Simulation summary

| formula | system | theory | remark | ΔE_seg,FS from substitutional bulk Ru, minimum-energy site on either fracture surface, negative if bound [eV] |
|---|---|---|---|---|
| Cr at the (21-31) TB in hcp Ru | 0.93 nm² per solute atom | r²SCAN | not checked against measurements; the host has moments that may be an artifact | -0.75 |